Simulation summary

crystal & symmetry & case & theory & remark & atomic volume [Å³ per atom] \\
\hline
Co$_4$RhTa & F$\bar{4}$3m, no. 216 & - & DFT-PBEsol & - & 11.9 \\
Mn2InGa & P4/mmm & - & DFT-HSE06 & - & 18.3 \\
TaAlPb$_2$O$_6$ & R$\bar{3}$, no. 148 & - & DFT-PBEsol & - & 12.0 \\
ScMgNO & P4/mmm, no. 123 & at p = 7.5 GPa & PET-OMAD-S (machine-learned potential) & - & 10.1 \\
MoZrN$_2$ & Amm2, no. 38 & - & PET-OMat-S (machine-learned potential) & - & 11.2 \\
GaZnPdRh & Cmm2, no. 35 & - & PET-OMat-S (machine-learned potential) & - & 14.2 \\
chalcopyrite ZnGeSb$_2$ & - & - & DFT-PBEsol & - & 28.1 \\
Mg2CdZnS4 & P-42m & - & r2SCAN+D3(BJ)-ATM & - & 22.2 \\
ZnHg$_3$STe$_3$ & R3m, no. 160 & - & DFT-HSE06 & - & 31.2 \\
Nb$_2$CaSrN$_2$O$_4$ & I4mm, no. 107 & - & DFT-PBEsol & - & 13.6 \\
AuFr$_4$Br$_3$ & Cmmm, no. 65 & - & DFT-HSE06 & - & 53.0 \\
Cu$_2$PS$_4$ & I$\bar{4}$2m, no. 121 & - & DFT-HSE06 & doubtful: it relaxed to a cell whose proportions differ from the given one's by over 8% & 20.0 \\
Al$_2$ZnAgLa & Imm2, no. 44 & - & BEEF-vdW & - & 21.3 \\
ordered Zn$_{0.25}$Hg$_{0.75}$S & R3m, no. 160 & - & MACE-MPA-0 (machine-learned potential) & - & 25.3 \\
TaV$_2$MoC$_4$ & R3m, no. 160 & - & DFT-PBEsol & - & 9.7 \\
Zn$_2$RuZr & P4/mmm, no. 123 & - & r2SCAN+SOC & - & 15.7 \\